Computed values

c-CH2CH2CH2CH2CH2CH2CH2CH/Ir(211) was studied in rev-vdW-DF2, where its minimum adsorbate–surface C–Ir distance equals 2.09 Å, its minimum adsorbate–surface H–Ir distance equals 1.86 Å, its longest C–H bond in the adsorbed species equals 1.21 Å and its maximum C-C bond length within the adsorbate equals 1.55 Å.